Co4N [Pm-3m], +2.25% biaxial strain in the (001) plane by GAM => volume 10.9 Å³ per atom